When LaSb$_{3}$ [#12] is calculated with r²SCAN+rVV10, the interband ε2 (0.5 eV) is 40, the interband ε2 (0.75 eV) is 28, the interband ε2 (1 eV) is 25, the interband ε2 (1.25 eV) is 26, the interband ε2 (1.5 eV) is 24 and the interband ε2 (2 eV) is 24.
We ran r²SCAN on La2RhIn8 [P4/mmm] and found that its interband ε2 (0.5 eV) is 56, its interband ε2 (0.75 eV) is 43, its interband ε2 (1 eV) is 41, its interband ε2 (1.25 eV) is 39, its interband ε2 (1.5 eV) is 29 and its interband ε2 (2 eV) is 26.
We ran r²SCAN on InZr$_{4}$C$_{2}$As [#187] and found that its interband ε2 (0.5 eV) is 23, its interband ε2 (0.75 eV) is 22, its interband ε2 (1 eV) is 17, its interband ε2 (1.25 eV) is 17, its interband ε2 (1.5 eV) is 19 and its interband ε2 (2 eV) is 17.
We ran r²SCAN on BaRhGa2 [Cmcm] and found that its interband ε2 (3 eV) is 8.1 and its interband ε2 (5 eV) is 5.2.
We ran r²SCAN+rVV10 on Au$_{2}$La$_{2}$Sb [#127] and found that its interband ε2 (3 eV) is 11 and its interband ε2 (5 eV) is 6.8.
When ZrY$_{3}$Sb$_{4}$ [#65] is calculated with r²SCAN+rVV10, the interband ε2 (0.5 eV) is 6.9, the interband ε2 (0.75 eV) is 7.9, the interband ε2 (1 eV) is 9.0, the interband ε2 (1.25 eV) is 9.5, the interband ε2 (1.5 eV) is 10 and the interband ε2 (2 eV) is 13.
When BiSn$_{2}$Pd$_{8}$ [#71] is calculated with r²SCAN, the interband ε2 (3 eV) is 8.9 and the interband ε2 (5 eV) is 6.4.
When Ca3Y3Ge4 [Amm2] is calculated with r²SCAN, the interband ε2 (0.5 eV) is 14, the interband ε2 (0.75 eV) is 12, the interband ε2 (1 eV) is 15, the interband ε2 (1.25 eV) is 16, the interband ε2 (1.5 eV) is 14 and the interband ε2 (2 eV) is 14.
When Y6ZnSe2S3 [C2/m] is calculated with r²SCAN, the interband ε2 (3 eV) is 4.4 and the interband ε2 (5 eV) is 4.4.
We ran r²SCAN on InPt$_{2}$SrSb [#11] and found that its interband ε2 (3 eV) is 7.3 and its interband ε2 (5 eV) is 6.1.
When PbRhCeH$_{2}$ [#194] is calculated with r²SCAN, the interband ε2 (0.5 eV) is 35, the interband ε2 (0.75 eV) is 24, the interband ε2 (1 eV) is 22, the interband ε2 (1.25 eV) is 17, the interband ε2 (1.5 eV) is 12 and the interband ε2 (2 eV) is 7.3.
When Al$_{2}$Au$_{10}$Ca [#69] is calculated with r²SCAN, the interband ε2 (0.5 eV) is 103, the interband ε2 (0.75 eV) is 77, the interband ε2 (1 eV) is 56, the interband ε2 (1.25 eV) is 35, the interband ε2 (1.5 eV) is 24 and the interband ε2 (2 eV) is 15.
We ran r²SCAN on Co$_{5}$Mn [#123] and found that its interband ε2 (3 eV) is 17 and its interband ε2 (5 eV) is 5.4.
We ran r²SCAN+rVV10 on In4Sb3P [Pmm2] and found that its interband ε2 (3 eV) is 11 and its interband ε2 (5 eV) is 10.
When La$_{4}$PSeS$_{2}$ [#10] is calculated with r²SCAN+rVV10, the interband ε2 (3 eV) is 4.0 and the interband ε2 (5 eV) is 5.3.
We ran r²SCAN on SnZn$_{5}$Sc$_{6}$ [#65] and found that its interband ε2 (0.5 eV) is 23, its interband ε2 (0.75 eV) is 7.3, its interband ε2 (1 eV) is 11, its interband ε2 (1.25 eV) is 23, its interband ε2 (1.5 eV) is 27 and its interband ε2 (2 eV) is 21.
We ran r²SCAN on TiPd14In [P4/mmm] and found that its interband ε2 (3 eV) is 12 and its interband ε2 (5 eV) is 5.6.
We ran r²SCAN on Hf$_{6}$CN$_{5}$ [#12] and found that its interband ε2 (3 eV) is 1.2 and its interband ε2 (5 eV) is 4.0.
When Al$_{4}$AuSr [#63] is calculated with r²SCAN, the interband ε2 (0.5 eV) is 72, the interband ε2 (0.75 eV) is 47, the interband ε2 (1 eV) is 33, the interband ε2 (1.25 eV) is 29, the interband ε2 (1.5 eV) is 27 and the interband ε2 (2 eV) is 27.
We ran r²SCAN on Mg$_{3}$Y$_{2}$Ca [#123] and found that its interband ε2 (0.5 eV) is 66, its interband ε2 (0.75 eV) is 38, its interband ε2 (1 eV) is 17, its interband ε2 (1.25 eV) is 16, its interband ε2 (1.5 eV) is 17 and its interband ε2 (2 eV) is 14.
When CuPd$_{15}$Mg$_{4}$ [#123] is calculated with r²SCAN, the interband ε2 (0.5 eV) is 78, the interband ε2 (0.75 eV) is 52, the interband ε2 (1 eV) is 28, the interband ε2 (1.25 eV) is 22, the interband ε2 (1.5 eV) is 19 and the interband ε2 (2 eV) is 16.
When Rh$_{2}$FeMg [#123] is calculated with r²SCAN, the interband ε2 (0.5 eV) is 11, the interband ε2 (0.75 eV) is 11, the interband ε2 (1 eV) is 19, the interband ε2 (1.25 eV) is 25, the interband ε2 (1.5 eV) is 31 and the interband ε2 (2 eV) is 25.
When Yb$_{2}$CdB$_{2}$O$_{6}$ [#12] is calculated with r²SCAN, the interband ε2 (3 eV) is 0.93 and the interband ε2 (5 eV) is 0.86.
We ran r²SCAN on Pd$_{7}$Sc$_{3}$Si$_{4}$ [#12] and found that its interband ε2 (0.5 eV) is 76, its interband ε2 (0.75 eV) is 58, its interband ε2 (1 eV) is 37, its interband ε2 (1.25 eV) is 26, its interband ε2 (1.5 eV) is 22 and its interband ε2 (2 eV) is 20.